DFT results

We ran r2SCAN meta-GGA on Sr3Au2Sn3Pb in Cm (remark: doubtful: this method may have relaxed the cell to another structure than the given one) and found that its volume is 30 Å³/atom. When intermetallic ScAuIn in P-6m2 is calculated with MACE-MPA-0 (machine-learned potential), the volume is 21 Å³/atom. When intermetallic FePd3Ni4 in I4/mmm is calculated with SevenNet-l3i5 (machine-learned potential), the volume is 13 Å³/atom. We ran r2SCAN meta-GGA on intermetallic Co2Pt2Ni3 in R-3m and found that its volume is 12 Å³/atom. When intermetallic Pt5Zn2Al in Pbam is calculated with GGA-PBEsol, the volume is 14 Å³/atom. When intermetallic Ta5Nb in R-3m is calculated with r2SCAN meta-GGA, the volume is 19 Å³/atom. When BaPbCu2Te4 in Imma is calculated with r2SCAN meta-GGA, the volume is 30 Å³/atom. We ran PET-OMAD-S (machine-learned potential) on intermetallic Sc4Li2Al3Ga in Amm2 and found that its volume is 20 Å³/atom.